DFT results

According to hybrid DFT (HSE06), a vacancy on the Zn sublattice in zinc-blende ZnSe (in its lowest form at each charge) (remark: a charge isn't stable at this strain; not checked against measurements) has a thermodynamic transition level ε(0/-1) relative to the valence band maximum at a hydrostatic volumetric strain of +1.5% of 0.757 eV, a defect level (0/-1) above E_v with +2% biaxial strain in the (001) plane, in the energetically preferred orientation of 0.725 eV, a defect level E(0/-1) − E_v in the most stable orientation, uniaxially stressed along [110] to -1% strain of 0.673 eV and a defect level E(0/-1) − E_v in the most stable orientation, uniaxially stressed along [110] to +1% strain of 0.692 eV.